Computed values

| Crystal | Symmetry | System | Method | Remark | Net p spin on the atom (in its PAW sphere) [electrons] |
|---|---|---|---|---|---|
| HfO2 | Pca21 | nearest-neighbor N_O–Al_Hf pair, charge +1, spin 1/2, on the O site with 3 Hf at a mean 2.10 Å, about C1 symmetry, nucleus: O with 1 Al at 1.93 Å and 2 Hf at 2.05 to 2.12 Å, 2.67 Å from the atom with the most spin | HSE06 | the electron may be partly the host's own | 0.013 |
| monoclinic ZrO2 | P21/c | point defect Fe_Zr, charge -2, spin 2, about C1 symmetry, nucleus: O with 2 Zr at 2.00 to 2.03 Å and 1 Fe at 2.15 Å, 2.15 Å from the atom with the most spin | HSE06 | - | 0.033 |
| β-Ga2O3 | C2/m | Pt on Ga's site, charge 0, spin 1/2, on the Ga site with 6 O at a mean 2.00 Å, about C1 symmetry, nucleus: O with 3 Ga at 1.84 to 2.01 Å and 1 Pt at 2.29 Å, 2.29 Å from the atom with the most spin | HSE06 | - | 0.107 |
| theta-Al2O3 | - | nearest-neighbor Si_Al–Hf_Al pair, charge -1, spin 1/2, on the Al site with 4 O at a mean 1.77 Å and the Al site with 6 O at a mean 1.93 Å, about Cs symmetry, nucleus: O with 4 Al at 1.81 to 1.99 Å, 4.21 Å from the atom with the most spin, mean of 2 alike | HSE06 | - | 0.007 |
| wurtzite AlN | - | nearest-neighbor O_N–Li_Al pair, charge +1, spin 1, about Cs symmetry, nucleus: N with 3 Al at 1.89 to 1.92 Å and 1 Li at 2.17 Å, with the most spin, mean of 2 alike | HSE06 | - | 0.486 |